TlF3 in R-3c, No. 167 | hybrid DFT (HSE06) | calculated VBM–CBM gap 3.57 eV
NaZn4As3 in Amm2 | r2SCAN+rVV10 | shear modulus 17.5 GPa | Young's modulus of elasticity 45.8 GPa
Dy3Tl2 in P4/mbm | DFT (PBE) | formation energy from the elements -0.29 eV per atom
RhBO3 in R-3c, No. 167 | DFT (r2SCAN) | mass density 5.96 g/cm³ | ΔE vs. competing phases -39 meV per atom | E_coh 5.79 eV per atom